{"formula": "PuBaNa2Cl8", "sg": "P2/m, monoclinic", "xc": "r2SCAN+U", "principal component of the electric field gradient at the sodium site [×10²¹ V/m²]": 0.56, "asymmetry parameter η of the Na EFG tensor": 0.46, "magnitude of e²qQ/h at the Na site [MHz]": 1.40, "highest-frequency Na NQR line [MHz]": 0.727, "principal component of the electric field gradient at the barium site [×10²¹ V/m²]": -14.2, "asymmetry parameter η of the Ba EFG tensor": 0.70}